Calculated properties

compound; space group; system; theory; result
orthorhombic NbTaTi2C4; Pmm2; -; HSE06 hybrid DFT; calculated band gap 0.00 eV
monoclinic AlGaIn2As3P; Cm; +2% biaxial strain in the (001) plane; HSE06 hybrid DFT; "calculated smallest direct gap 1.117 eV; energy relative to the unstrained cell 7.380 meV/atom; mean in-plane stress, positive in tension 2.331 GPa"